Simulation summary

At the r²SCAN+rVV10 level, orthorhombic ordered InSe0.75S0.25 (space group Pmn2_1) shows a mean Bader charge (In) of 0.90 e, a mean Bader charge (Se) of -0.86 e and a mean Bader charge (S) of -1.02 e. At the r²SCAN+rVV10 level, CdI2-type NiTe2 shows an absorption of a small sphere in water (400 to 700 nm) of 21 μm²/μm³ and an absorption of a small sphere in water (700 to 1350 nm) of 3.9 μm²/μm³. At the r²SCAN level, tetragonal NiGa4Al (space group I4/mcm) shows a volume of 15.5 Å³/atom. At the r²SCAN level, orthorhombic ordered Sr0.5Ca0.5SnO3 (space group Pmn2_1) shows an elastic constant (C11) of 281 GPa, an elastic constant (C12) of 100 GPa, an elastic constant (C13) of 106 GPa, an elastic constant (C22) of 280 GPa, an elastic constant (C23) of 115 GPa and an elastic constant (C33) of 267 GPa. According to r²SCAN, orthorhombic La2Pt3Cu (space group Fmmm) has a mean interband ε2 from 800 to 2500 nm of 20. At the r²SCAN+rVV10 shifted to the HSE06 gap level, monoclinic AuIn5Te8 (space group C2) shows a refractive index at long wavelengths of 3.17, an electronic permittivity of 10.1, a refractive index at 589 nm of 3.65, a birefringence at long wavelengths of 0.080, a birefringence at 589 nm of 0.378 and an onset of direct absorption at 1 per μm of 1.29 eV. According to r²SCAN, orthorhombic ErWB4 (space group Pbam) (remark: 4f levels left out) has a gap slope with pressure of -6.0 meV/GPa, a calculated gap slope with log volume of 1.42 eV, a calculated least direct gap slope with log volume of 0.73 eV and a hydrostatic bulk modulus of 235 GPa. At the r²SCAN+rVV10 level, TlSrTeI (space group R3m) shows a hole mass (in the ab plane) of 1.1 m_e and a hole mass (along c) of 0.55 m_e. At the r²SCAN level, NaSnF5 (space group C2/c) shows a hole mass (at 11° from the normal to the bc plane) of 6.6 m_e, a hole mass (along b) of 11 m_e and a hole mass (at 11° from c) of 35 m_e. According to HSE06, monoclinic CuSn(PO4)2 (space group P2_1/m) has a calculated least direct gap of 4.32 eV and a calculated band gap with spin-orbit coupling of 4.30 eV. At the r²SCAN+rVV10 level, monoclinic ordered Cs1.5Li0.5US3 (space group C2/m) shows a net magnetic moment of 0.33 μB/atom. At the r²SCAN+rVV10 shifted to the HSE06 gap level, LaAgGeTe3 (space group P21/m) shows a calculated onset above band gap of 0.33 eV, an onset of direct absorption at 10 per μm of 2.04 eV, a direct absorption at 589 nm of 13 per μm and an efficiency of an ideal solar cell 0.5 μm thick by direct absorption of 22.3 %.